Computed values

| crystal | system | method | remark | result |
|---|---|---|---|---|
| gaseous Cu(CO) | name: carbonylcopper | ωB97X-D3(BJ) | - | harm. freq. (mode 1/3, ascending) 186 cm⁻¹; harm. freq. (mode 2/3, ascending) 278 cm⁻¹; harm. freq. (mode 3/3, ascending) 2111 cm⁻¹ |
| gaseous CoI(CO)2 | name: dicarbonyliodocobalt | ωB97M-V//ωB97X-D3(BJ) | not checked against measurements; a ground state's spin is unsure | AIE 8.41 eV |
| melt-quenched amorphous InGaZnO₄ (quench rate 270 K/ps) | O atom (bonded to 1 In, 1 Ga and 2 Zn at 1.88 to 2.29 Å), pristine structure from quench run 2 | r²SCAN | such values missed their lab check; a learned potential made the glass | ¹⁷O quadrupolar coupling constant C_Q 3.88 MHz; η_Q 0.28 |
| L21 Cu₂ScAl | single-crystalline, specularity parameter p = 0, average over crystal orientations | PBEsol + a Boltzmann size-effect model | not checked against measurements; its bulk resistivity comes from a calculation that missed its lab check | resistivity at 295 K for a film thickness of 5 nm 26.4 μΩ-cm; resistivity at 295 K for a film thickness of 10 nm 20.1 μΩ-cm; resistivity at 295 K for a film thickness of 20 nm 16.7 μΩ-cm; resistivity at 295 K for a film thickness of 50 nm 14.8 μΩ-cm |
| ferroelectric orthorhombic hafnium(IV) oxide | K-on-Hf substitution, under the most favourable growth conditions for the dopant, Δμ_K = -2.26 eV and Δμ_Hf = -9.15 eV relative to the elemental phases | r²SCAN with HSE06 band edges + a polaron self-interaction correction | not converged with the cell's size; not checked against measurements | E_f(q = -2, E_F = E_VBM) 8.45 eV |
| amorphous SiO₂ functionalized with 4.1 Si-CH₃ groups per square nanometer | reaction Ru(tmm)(CO)3 → RuC7H6O3(CH3)* (in which the surface's Si-C bond parts, with what it took from the surface in brackets; Ru(tmm)(CO)3 = tricarbonyl(trimethylenemethane)ruthenium), supercell area of 1.45 nm² | HSE06-D3(BJ)//r²SCAN+rVV10 | r2SCAN+rVV10 missed its lab check on barriers; may include the release of crowding strain; one patch of a glass that a learned potential made; the saddle may be that of another motion; the slab may have a lower form | transition-state energy relative to the adsorbed state 3.63 eV; E_TS − E(separated reactants) 3.00 eV |
| bare ruthenium(0001) | reaction HfCpCl3 → Hf(C5H5)Cl2* + Cl* (HfCpCl3 = trichloro(cyclopentadienyl)hafnium) at a full inhibitor layer of (dimethylamino)trimethylsilane (bound by SiMe3(NMe2) → SiC5H14N* + ½ H2; 1.9 per nm²), less one molecule per cell,, 10 Pa gas pressure, 1.57 nm² cell | transition-state theory on r²SCAN+rVV10 | not checked against measurements; an unconfirmed saddle; the product can fall back, so it assumes a further step that takes 1 s; with estimated vibrations | log10(net TOF / s⁻¹) at 150 °C, without competing reactions 0.5; log10(net TOF / s⁻¹) at 250 °C, without competing reactions 0.5; log10(net TOF / s⁻¹) at 350 °C, without competing reactions 0.6 |
| surface reaction SiH₂I₂_ad → SiH₂I_ad + I_ad on Si-terminated MoSi₂(112) (tetragonal phase) in the presence of 12.1 coadsorbed O per nm² | A = 1.24 nm² | RPBE//rev-vdW-DF2 | the layer has a lower arrangement that the search missed; the barrier may be too high, as the path starts above the reactants' lowest state; the surface itself rearranges; the layer rearranges into a higher form than its reference, and a lower one may exist; may include a further rebuilding of the surface; it binds differently on the clean surface | ΔE_a,app (covered − clean), with gas-phase reference states 3.49 eV |
| slab model of the tetragonal ZrO₂ (110) surface (P42/nmc, free-standing, 6 cation layers) | indices for (a, b, c) = (3.6, 3.6, 5.2) Å, 2 H₂O(ads) per 26 Å² on each side | r²SCAN on r²SCAN+rVV10 geometries | the same calculation in r2SCAN+rVV10 missed its lab check | surface energy per unit area (mean of both faces, relative to the crystal and free H2O at 0 K) -0.26 J/m²; adsorption energy per H₂O relative to the bare film (negative if favorable) -1.758 eV |
| CCN dissociation into CN and atomic C on the Al-terminated (001) surface of θ-CuAl₂ | - | r²SCAN+rVV10//rev-vdW-DF2 | not checked against measurements; the surface itself rearranges | reaction energy E_rxn, non-interacting separate adsorbates 0.87 eV |
| gas-phase reaction e + TeBr₃ → TeBr₂ + Br⁺ + 2e | - | r²SCAN-D4//ωB97X-D3(BJ) | not checked against measurements | thermochemical reaction threshold ΔE(0 K) 13.28 eV |
| non-crystalline In–Ga–Zn oxide with [In]:[Ga]:[Zn] = 2:1:1 | O atom (bonded to 1 In and 2 Ga; to 1 In, 2 Ga and 1 Zn without the defect; 2.02 Å from the defect) at an O vacancy (charge +2; the missing O was bonded to 2 In, 1 Ga and 1 Zn; nearest metals Zn at 2.2 Å, Ga at 2.4 Å, In at 2.4 Å, In at 2.6 Å and Zn at 3.5 Å) | HSE06 on r²SCAN geometries | such values missed their lab check; a learned potential made the glass | ¹⁷O quadrupolar coupling constant C_Q 5.20 MHz |